Calculated properties

| Compound | System | Theory | Remark | Result |
|---|---|---|---|---|
| atomic O adsorbed on fluorinated β-Ga2O3(010), with 2.9 terminal F and 8.7 bridging F per nm² | surface concentration 0.73E14 cm-2 | r2SCAN+rVV10 | the surface is metastable, as it has a lower form; a bond of the surface opens | net Bader charge on the adsorbate -0.56 e; vacuum level shift on adsorption 0.53 eV; magnitude of the adsorbate's Hirshfeld spin moment 0.00 μB |
| thermal ALD, film: IrAl, starting surface: IrAl(110), mixed Al/Ir termination, pulse sequence: IrH(PF₃)₄, Al(CH₃)₃ | doses: 10 Pa for 2 s then 100 Pa for 10 s, with 5 s purges | a mean-field microkinetic model on rev-vdW-DF2 (worse than guessing on published processes) | this model missed its lab check; growth from the precursor alone may be false; saturation is unsure, as dense layers rebuild the surface; no growth of IrAl, with solid C favoured; that may be false, as this functional puts deposition too far uphill; not yet steady | net Al growth per cycle (300 °C) 0.011 atoms/nm²; net Ir growth per cycle (300 °C) 0.00 atoms/nm²; net Al growth per cycle (400 °C) 0.00 atoms/nm²; net Ir growth per cycle (400 °C) 0.00 atoms/nm² |
| amorphous HfO₂ bearing 6.7 fluorine atoms per square nanometer | reaction F* + RuO4 → RuO4F* (bound by one of its O in the place of that F), simulation cell cross-section 1.19 nm² | r2SCAN+rVV10 | one patch of a glass that a learned potential made; the slab has a lower form | Bader charge of the reacting Hf atom at the transition state 2.79 e; Bader charge of the reacting F atom at the transition state -0.77 e; Bader charge of the reacting Ru atom at the transition state 2.48 e; Bader charge of the reacting O atom at the transition state -0.88 e |
| a shorted capacitor of polar (Pca21) ZrO2 (001) between Pd(111) electrodes | 8 cation planes thick, fcc Pd strained to fit the film, abrupt single-domain model, polarization counted from cubic fluorite, planes counted from the interface that the polarization points away from | r2SCAN+rVV10 | not checked against measurements; the electrode is strained by up to 5.9% | out-of-plane polar cation-anion offset in cation plane 2 0.32 Å; out-of-plane polar cation-anion offset in cation plane 3 0.32 Å; out-of-plane polar cation-anion offset in cation plane 4 0.32 Å; out-of-plane polar cation-anion offset in cation plane 5 0.33 Å; out-of-plane polar cation-anion offset in cation plane 6 0.34 Å; out-of-plane polar cation-anion offset in cation plane 7 0.36 Å |
| gas-phase reaction Co(C2H4)(CO)2(NO) → Co(C2H4)(CO)(NO) + CO | - | a collision-limit estimate on PBE0-D3(BJ) | not checked against measurements; the functionals disagree widely | log10 of an upper bound on the high-pressure rate constant in s⁻¹ (200 °C) 6.8; log10 of an upper bound on the high-pressure rate constant in s⁻¹ (300 °C) 8.7; log10 of an upper bound on the high-pressure rate constant in s⁻¹ (400 °C) 10.1 |
| zircon-type HfSiO₄ | vacant silicon site, charge +1, spin 3/2, about Cs symmetry, nucleus: O with 2 Hf at 2.06 to 2.12 Å and 1 O at 2.19 Å, with the most spin | PBEsol on HSE06 geometries | this charge is never the stable one; a lower, rearranged state exists; the state is in doubt; the ground state is unsure | isotropic ¹⁷O hyperfine coupling a -11.8 MHz; axial ¹⁷O hyperfine coupling b (A∥ = a + 2b) -37.4 MHz; quadrupole coupling eQVzz/h of ¹⁷O -12.4 MHz; net spin on the atom (in its Voronoi cell) 0.760 electrons |
| bare cubic TaN(100), distorted | Cl atom (bonded to Ta of the surface; Cl-surface Ta 2.41 Å) of reacted Cl2 (split into 2 × Cl (on Ta)), coverage 0.65 per nm² | r2SCAN ΔSCF on r2SCAN+rVV10 geometries | not checked against measurements; the thin slab distorts; the surface is metastable, as it has a lower form; the slab is probably too thin, so it may be 0.4 eV off; other products may be lower | core-level Cl 2p3/2 binding-energy shift (relative to Cl bonded to Cl in gaseous Cl2, after adding the adsorbate-free surface's work function) -6.15 eV; initial-state part of the Cl 2p3/2 shift (relative to Cl bonded to Cl in gaseous Cl2, after adding the adsorbate-free surface's work function) -3.10 eV; final-state (screening) part of the Cl 2p3/2 shift (relative to Cl bonded to Cl in gaseous Cl2, after adding the adsorbate-free surface's work function) -3.05 eV |
| initially bare monoclinic ZrO2(-111), after adsorbing 3.0 HCl per nm² | 1.33 nm² cell | r2SCAN+rVV10 | from a provisional projection | mean Cl-Zr ICOHP (added Cl bonded to 1 Zr) -3.54 eV; mean Cl-Zr bond order ICOBI (added Cl bonded to 1 Zr) 0.57 |
| gas-phase reaction Pt(CO)3(PEt3) → Pt(CO)2(PEt3) + CO | - | a collision-limit estimate on ωB97M(2)//PBE0-D3(BJ) | not checked against measurements | log10 of an upper bound on the high-pressure rate constant in s⁻¹ (200 °C) 10.7; log10 of an upper bound on the high-pressure rate constant in s⁻¹ (300 °C) 12.1; log10 of an upper bound on the high-pressure rate constant in s⁻¹ (400 °C) 13.0 |
| the gas-phase ion-pair formation e⁻ + LaHCl2 → LaHCl⁺ + Cl⁻ + e⁻ | - | r2SCAN-D4//ωB97X-D3(BJ) | not checked against measurements | thermochemical threshold energy at 0 K 7.53 eV |
| a-Al₂O₃ | reaction Al-O + H2 → Al-H + H-O of one molecule with one Al-O bond, single reaction site picked for a low TS: breaking bond 1.72 Å, first shell of attacked Al 4 O, first shell of leaving O 3 Al, angles to the bond at leaving atom 127° and 148° | transition-state theory on r2SCAN+rVV10 | not checked against measurements; a learned potential made the glass; other bonds change too; may be several orders of magnitude too high; the search is unsure in glasses with a metal; the attacked bond doesn't fully break; a higher saddle may lie on the way; no tunnelling or back reaction | log10 of the rate constant in s⁻¹ (once the molecule is beside the bond, 25 °C) 0.6 |
| amorphous InGaZnO₄ | Ga atom (neighbours O at 1.77, 1.79 and 1.88 Å; nearest metal Zn at 2.94 Å; 1.78 Å from the defect) at an O vacancy (charge +1; the missing O was bonded to 2 Ga and 1 Zn; nearest metals Ga at 1.8 Å, Ga at 1.8 Å, Zn at 2.4 Å, Ga at 3.9 Å and In at 3.9 Å) | r²SCAN | a learned potential made the glass; this form is never the stable one in HSE06 | net s spin on the atom (in its PAW sphere) 0.031 electrons; net p spin on the atom (in its PAW sphere) 0.067 electrons; net d spin on the atom (in its PAW sphere) 0.014 electrons |